DFT results

With rev-vdW-DF2 on r2SCAN+rVV10 geometries, we obtain for the reaction Si-CH3 + HBr → Si-Br + CH4 of one molecule with one Si-CH3 bond in methyl-terminated OSG (SiCOH) with Me/Si ≈ 0.33 (Si30C10O55H30 cell) (at the bond with the lowest TS energy found) (remark: barely checked against measurements; the glass is a bond-switching model; probably about 0.2 eV too low, to judge by coupled cluster on molecules) a reaction barrier measured from the molecule's most stable state beside the bond of 1.67 eV.
With HSE06-D3(BJ)//r2SCAN+rVV10 with a ωB97M-V cluster correction, we obtain for the etch step (*N)2(*NH)Si(CH3) + HF(g) → (*N)2(*NH)SiF + CH4(g) (HF replacing CH3) on NH2/NH-terminated β-Si3N4(0001) (6.0 NH2/nm², 6.0 NH/nm²) (1.50 nm² supercell) (remark: r2SCAN+rVV10 missed its lab check on barriers; a higher saddle may lie on the way) an E_act (adsorbed reactants → TS) of 2.31 eV, a transition-state energy relative to the separated reactants of 1.58 eV and a reverse activation barrier with respect to the adsorbed final state of 3.48 eV.
Calculations on the ligand transfer F* + In(CH3)3 → CH3* + InF(CH3)2, which hands CH3 to a top Li atom (originally bonded to 5 F) on (100) LiF (surface unit cell of 1.18 nm²) with ωB97M-V//r2SCAN+rVV10 (remark: r2SCAN+rVV10 missed its lab check on barriers; no saddle was found; the ligand ends on another atom) yield an E(TS) − E(adsorbed state) of 3.05 eV.
Calculations on the reaction O-H* + O-AlMe2* → (O)2AlMe* + CH4 (later ligand exchange; following O-H* + AlMe3 → O-AlMe2* + CH4; the grafted Al is bonded to two O and one OH of the surface) on hydroxylated monoclinic HfO2(001), with 7.6 bridging OH per nm² (1.06 nm² cell) with RPBE//r2SCAN+rVV10 (remark: r2SCAN+rVV10 missed its lab check on barriers) yield an Ea of 0.57 eV.
Calculations on the reaction O-WCl3(OH)* + H2O → O-WCl2(OH)2* + HCl (co-reactant's ligand exchange; following O-H* + WCl5 → O-WCl4* + HCl and then O-WCl4* + H2O → O-WCl3(OH)* + HCl; the grafted W is bonded to one O and one OH of the surface) on α-cristobalite SiO2(101) with 4.9 Q3 silanols (single Si-OH) per nm² (surface cell area 1.63 nm²) with rev-vdW-DF2//r2SCAN+rVV10 (remark: r2SCAN+rVV10 missed its lab check on barriers; a higher saddle may lie on the way; a lower path may exist) yield a barrier height referenced to the adsorbed state of 1.01 eV, a transition-state energy relative to the separated reactants of -0.09 eV, an Eb,rev referenced to the adsorbed products of 0.12 eV and a max(Ej − Ei) over all states i and later states j of the reaction path, including the desorbed state of 1.26 eV.
Calculations on the reaction GeH4(g) + NH2* → NH(GeH3)* + H2(g) (exchange with a surface group; the two bonds swap partners) at a surface Ga atom on H/GaN(0001), with the reaction site excluded from the H coverage (3/4 ML H, with an H-terminated Ga neighbour, 1.05 nm² supercell) with rev-vdW-DF2//r2SCAN+rVV10 (remark: not checked against measurements; the surface rearranged as it relaxed) yield an Ea (relative to an intermediate) of 1.26 eV, a transition-state energy relative to the separated reactants of 0.09 eV and a reverse barrier from an intermediate of 1.07 eV.
With rev-vdW-DF2//r2SCAN+rVV10, we obtain for the reaction SiH2Cl* → SiH2* + Cl* (decomposition of an adsorbed fragment; the group's Cl moves to a surface Si atom that is three or more bonds from its site, and its Si atom bonds to a surface Si atom that is two bonds from its site) at the two atoms of one dimer (Si-SiH2Cl and Si-Cl) on otherwise clean Si (001)-2×1 surface with +3.0% in-plane lattice strain (surface cell area 2.51 nm²) (remark: r2SCAN+rVV10 missed its lab check on barriers; a bare dimer is flat rather than buckled in some state; on this stretched face a flat dimer may be lower; the path was followed in a higher electronic state; the reference surface relaxed to a lower form) an Ea of 0.69 eV.
With rev-vdW-DF2//r2SCAN+rVV10, we obtain for the etch step (*Ge)2GeF2 + HF(g) + NH3(g) → (*Ge)GeF3 + *GeH + NH3(g) (HF breaking the Ge-Ge back bond, with NH3 as the proton's relay; once the site has reacted with 1 HF) on Ge(100)-(2×1), with one H on each dimer atom (1.28 nm² cell) (remark: r2SCAN+rVV10 missed its lab check on barriers) an E_act (adsorbed reactants → TS) of 1.45 eV, a transition-state energy relative to the separated reactants of 0.30 eV and a reverse activation barrier with respect to the adsorbed final state of 0.60 eV.
Calculations on the reaction O-H* + O-Ta(NMe2)4* → (O)2Ta(NMe2)3* + HNMe2 (later ligand exchange; following O-H* + Ta(NMe2)5 → O-Ta(NMe2)4* + HNMe2; the grafted Ta is bonded to one O and one OH of the surface) on amorphous Ta2O5 with 4.7 OH/nm² (surface cell area 1.27 nm²) with RPBE//r2SCAN+rVV10 (remark: r2SCAN+rVV10 missed its lab check on barriers; one patch of a glass that a learned potential made) yield an energy barrier measured from the start of the path of 0.01 eV, an Eb,rev referenced to the adsorbed products of 0.92 eV and a max(Ej − Ei) over all states i and later states j of the reaction path, including the desorbed state of 0.01 eV.
With RPBE//r2SCAN+rVV10, we obtain for the etch step CH3F(g) → CH3 (on 3 Ti) + F (on 3 Ti) (CH3F breaking its C-F bond) on bare TiN(111), ending in Ti (0.93 nm² cell) (remark: not checked against measurements; its electronic state is in doubt; r2SCAN+rVV10's magnetism here may be an artefact) an E(TS) − E(adsorbed state) of 0.37 eV, a transition-state energy relative to the separated reactants of 0.35 eV and a transition-state energy relative to the final state, ETS − EFS of 3.97 eV.
Calculations on the reaction NH2N(CH3)2(g) → NH2* + N(CH3)2* (dissociative adsorption; NH2 goes to the Al rest atom and N(CH3)2 to the Al adatom) at an adatom and the nearest rest atom (bare Al and bare Al) on clean AlN(0001) slab with Al adatoms in 2×2 periodicity (1.00 nm² surface cell) with RPBE//r2SCAN+rVV10 (remark: r2SCAN+rVV10 missed its lab check on barriers) yield an E_act (adsorbed reactants → TS) of 0.40 eV, a transition-state energy relative to the separated reactants of -0.31 eV and an energy barrier in the reverse direction of 3.50 eV.
With rev-vdW-DF2//r2SCAN+rVV10, we obtain for the ligand transfer F* + SiBr4 → Br* + SiFBr3, which hands Br to a top Al atom (originally bonded to 4 F and 2 O) on amorphous AlOF (1.39 nm² cell) (remark: r2SCAN+rVV10 missed its lab check on barriers; a lower path may exist; one site of one small amorphous model; the barrier may be largely the molecule's release from another site; the starting site has a lower form) an E(TS) − E(adsorbed state) of 1.42 eV, a transition-state energy relative to the separated reactants of 0.86 eV and a reverse barrier height referenced to the adsorbed products of 0.68 eV.
Calculations on the etch step CF3I(g) → CF3 (on 1 In) + I (on 1 As) (CF3I breaking its C-I bond) on bare InAs(110) surface (surface unit cell of 1.57 nm²) with RPBE//r2SCAN+rVV10 (remark: not checked against measurements) yield an E(TS) − E(adsorbed state) of 0.98 eV, a transition-state energy relative to the separated reactants of 1.00 eV and a transition-state energy relative to the final state, ETS − EFS of 0.89 eV.
Calculations on the etch step NF3(g) → F (on 1 W) + NF2 (on 1 O) (NF3 breaking its N-F bond) on clean m-WO3(001) (surface unit cell of 1.08 nm²) with r2SCAN+rVV10 (remark: not checked against measurements) yield an E(TS) − E(adsorbed state) of 0.76 eV, a transition-state energy relative to the separated reactants of 0.25 eV, a transition-state energy relative to the final state, ETS − EFS of 1.00 eV and an overall barrier (largest rise from any state to a later one) of 0.76 eV.
Calculations on the reaction NH2* + H2O → OH* + NH3 (surface group's replacement) on amorphous Si2N2O with 1.7 NH2, 3.4 OH and 3.4 NH per nm² (1.18 nm² surface cell) with rev-vdW-DF2//r2SCAN+rVV10 (remark: not checked against measurements; its edge-sharing tetrahedra may be unusually reactive; one patch of a glass that a learned potential made) yield an E_act (adsorbed reactants → TS) of 1.15 eV, a transition-state energy relative to the separated reactants of 0.32 eV and a reverse activation barrier Ea,r with respect to the adsorbed products of 0.79 eV.
Calculations on the reaction H* + Br* → HBr(g) (recombinative desorption) at neighbouring atoms of two dimers in one row (Ge-H and Sn-Br) on otherwise H-covered Ge(001)-2×1 (2.56 nm² cell) with HSE06-D3(BJ)//r2SCAN+rVV10 (remark: r2SCAN+rVV10 missed its lab check on barriers; no saddle was found) yield an Ea of 2.39 eV and a max(Ej − Ei) over all states i and later states j of the reaction path, including the desorbed state of 2.39 eV.
With rev-vdW-DF2 on r2SCAN+rVV10 geometries, we obtain for the reaction Si-O + NH3 → Si-NH2 + H-O of one molecule with one Si-O bond in La2Si2O7 in non-crystalline form (single site picked for low TS energy, d(Si–O) = 1.63 Å, attacked Si coordination 4 O, leaving O coordination 1 Si + 2 La, angles to the bond at that O = 100°, 130°) (remark: barely checked against measurements; a learned potential made the glass; other bonds change too; probably about 0.2 eV too low, to judge by coupled cluster on molecules; the search is unsure in glasses with a metal; the highest of 3 saddles; includes the molecule's move from another atom, where it may react more easily) a reaction barrier measured from the molecule's most stable state beside the bond of 0.89 eV.
With rev-vdW-DF2//r2SCAN+rVV10, we obtain for the reaction NH3 → NH2* + H* (dissociative adsorption) on clean (0001) surface of Re (surface cell area 1.05 nm²) (remark: r2SCAN+rVV10 missed its lab check on barriers) a barrier height referenced to the adsorbed state of 1.16 eV, a transition-state energy relative to the separated reactants of 0.06 eV and a reverse barrier height Eb,rev of 1.44 eV.
With ωB97M-V//r2SCAN+rVV10, we obtain for the reaction H2O(g) → OH* + H* (dissociative adsorption; OH goes to the Ga atom and H to the As atom) at a threefold atom at the trench's edge and the dimer atom that it bears (bare Ga and bare As) on GaAs(001)-β2(2×4), clean (surface cell area 2.55 nm²) (remark: r2SCAN+rVV10 missed its lab check on barriers) a barrier height referenced to the adsorbed state of 1.43 eV, a transition-state energy relative to the separated reactants of 0.56 eV and a reverse barrier height Eb,rev of 1.21 eV.
Calculations on the reaction O-H* + SiCl4 → O-SiCl3* + HCl (first ligand exchange) on β-Ga2O3(010) carrying OH groups at 5.8 per nm² terminal and 5.8 per nm² bridging (1.37 nm² surface cell) with RPBE//r2SCAN+rVV10 (remark: r2SCAN+rVV10 missed its lab check on barriers; a higher saddle may lie on the way; other bonds change too) yield an Ea as the largest rise from a minimum to a saddle point of 0.26 eV and an overall barrier Eb (biggest climb from any state to a downstream state, up to and including desorption) of 1.14 eV.
With rev-vdW-DF2//r2SCAN+rVV10, we obtain for the reaction O-H* + O-Ga(OH)2* → (O)2Ga(OH)* + H2O (condensation; following O-H* + GaMe3 → O-GaMe2* + CH4 and then O-GaMe2* + H2O → O-GaMe(OH)* + CH4 and then O-GaMe(OH)* + H2O → O-Ga(OH)2* + CH4; the grafted Ga is bonded to one O and one OH of the surface) on hydroxylated α-Al2O3(0001), with 15.3 bridging OH per nm² (1.37 nm² surface cell) (remark: not checked against measurements) an Ea of 0.78 eV and a reverse activation barrier Ea,r with respect to the adsorbed products of 0.46 eV.
With RPBE//r2SCAN+rVV10, we obtain for the ligand transfer Cl* + BBr3 → Br* + BClBr2, which hands Br to a top Mg atom (originally bonded to 5 Cl) on (10-14) MgCl2 (surface unit cell of 1.56 nm²) (remark: r2SCAN+rVV10 missed its lab check on barriers; a lower path may exist; the saddle may be that of another motion) an energy barrier from the start of the reaction path of 0.91 eV, a transition-state energy relative to the separated reactants of 1.18 eV, a reverse barrier height referenced to the adsorbed products of 1.05 eV and a largest cumulative energy rise from any state to a later one on the reaction and desorption pathway of 1.18 eV.
Calculations on the etch step (*Si)GeCl3 → *SiCl + GeCl2(g) (GeCl2 leaving; once the site has reacted with 2 Cl2) on Si0.5Ge0.5(100)-(2×1) slab with every dimer atom bonded to a single Cl (one Ge at the site coordinated before the step to Cl at 2.17, 2.17 and 2.17 Å and Si at 2.52 Å, 1.22 nm² simulation cell) with HSE06-D3(BJ)//r2SCAN+rVV10 with a ωB97M-V cluster correction (remark: r2SCAN+rVV10 missed its lab check on barriers; includes the strain of a crowded layer; one random arrangement of the alloy) yield an Ea of 0.39 eV.
Calculations on the reaction Si-O + HBr → Si-Br + H-O of one molecule with one Si-O bond in Hf2Si2O5N2 in non-crystalline form (site selected for a low-energy activated complex, Si–O distance 1.61 Å, first shell of 3 O and 1 N for the attacked Si and 2 Si for the leaving O, Si–O–Si = 176°) with rev-vdW-DF2 on r2SCAN+rVV10 geometries (remark: barely checked against measurements; a learned potential made the glass; other bonds change too; probably about 0.2 eV too low, to judge by coupled cluster on molecules; the search is unsure in glasses with a metal; includes the molecule's move from another atom, where it may react more easily; the attacked bond doesn't fully break) yield a reaction barrier measured from the molecule's most stable state beside the bond of 0.57 eV.